{"formula": "diamond cubic Si", "sg": "Fd-3m", "case": "Ga on Si's site next to Sn on Si's site, in its lowest form at each charge", "xc": "HSE06", "lowest principal value of the elastic dipole (positive if it expands the crystal) (charge +1, Fermi level at the valence band top) [eV]": -0.4, "middle principal value of the elastic dipole (positive if it expands the crystal) (charge +1, Fermi level at the valence band top) [eV]": 14.3, "highest principal value of the elastic dipole (positive if it expands the crystal) (charge +1, Fermi level at the valence band top) [eV]": 14.3}
{"formula": "shorted Hf0.5Zr0.5O2-based FeCAP (Pca21 phase, (001) orientation) with CoSi2(001) electrodes terminated by silicon", "case": "8 cation planes thick, ordered alloy, fluorite-type CoSi2 strained to fit the film, abrupt single-domain model, polarization counted from cubic fluorite, with 1 O added for each outermost cation at its top interface, polarized toward the top interface", "xc": "RPBE on r2SCAN+rVV10 geometries", "remark": "not checked against measurements; the electrode is strained by up to 5.1%; an electrode reconstructed", "shift of the top interface's electron barrier from the stoichiometric interface's [eV]": -0.33}